With SCAN, we obtain for PdCu2Te6 (palladium copper telluride) (P-31m, No. 162) (biaxially strained by +1.5% in the (0001) plane) a calculated electronic band gap of 0.00 eV. With BLYP, we obtain for indium monoarsenide (InAs) (P63/mmc, No. 194) a mean density of states in a window of roughly ±0.2 eV centred on E_F of 0.548 states/eV per atom and a Fermi-surface average of v_F of 6.374 10⁵ m/s. Calculations on MnFeCo3Ni3 (Cmmm) with HSE06 yield a magnetization M of 1.86 μB/atom. Calculations on Eu4GeSTe4 (I4mm, No. 107) with PBEsol yield a ΔH_f of -1.41 eV/atom. Calculations on Pb4SnSe2Te3 (Imm2, No. 44) (biaxially strained by +4.5% in the (010) plane) with WC yield a calculated smallest direct gap of 0.585 eV. With vdW-DF2, we obtain for C30H36Br2N2O4 (P-1, No. 2) (under 1.5 GPa pressure) (remark: doubtful) a m_h* (harmonic average over directions) of 2.397 m₀. Calculations on Mg4LaGa3 (P4/mmm) with PET-OMat-S (machine-learned potential) yield a bulk elastic modulus of 50 GPa. With HSE06, we obtain for La4GePTe2 (Imma, No. 74) (62% unlike-species pairs, Imma ordering) (remark: doubtful: it includes the strain energy of another functional's geometry) a ΔE relative to the P2/m configuration of 37.69 meV atom⁻¹. With HSE06, we obtain for AlPTe2Se2 (P1, No. 1) a θ_D from the mean sound velocity of 172.0 K. Calculations on carbon dioxide (CO2) (P42/mnm, No. 136) with LDA (remark: doubtful: the pseudopotential, basis or grid may have caused an error) yield a calculated electronic band gap of 7.13 eV. Calculations on niobium(III) nitride (NbN) (Fm-3m, No. 225) (under 1.5 GPa pressure) with WC (remark: doubtful: it includes the strain energy of another functional's geometry) yield an enthalpy with the P63/mmc phase taken as zero of -21.57 meV atom⁻¹. Calculations on the Ti-W-Al compound TiWAl10 (P312, No. 149) (biaxially strained by +1% in the (0001) plane) with PBEsol yield a mean density of states in a window of roughly ±0.4 eV centred on E_F of 0.505 states/eV per atom, a spin polarisation in the vicinity of the Fermi level of -4.18 %, a ΔE vs. the undeformed cell of 2.305 meV atom⁻¹ and an average in-plane normal stress (+ tensile, − compressive) of 2.231 GPa.